First-principles data

scandium trialuminide (Al3Sc) (Pm-3m, #221), L12 phase, uniaxially strained perpendicular to the (100) planes, in-plane lattice constrained
functional: r²SCAN
separation of the neighboring aluminum atoms pulled apart most under tensile loading to 0% strain: 2.887 angstrom
separation of the neighboring aluminum atoms pulled apart most under tensile loading to 1.2% strain: 2.904 angstrom
separation of the neighboring aluminum atoms pulled apart most under tensile loading to 3% strain: 2.931 angstrom
separation of the neighboring aluminum atoms pulled apart most under tensile loading to 6% strain: 2.975 angstrom
separation of the neighboring aluminum atoms pulled apart most under tensile loading to 9% strain: 3.020 angstrom
separation of the neighboring aluminum atoms pulled apart most under tensile loading to 12% strain: 3.065 angstrom